Task: estimate the PBEsol on r²SCAN geometries result for Geᵢ in cubic NiSi₂ (Fm3̄m) (remark: not checked against measurements; it pushes an atom of Si off its site).
Answer: heat of solution of Ge from bulk germanium 4.31 eV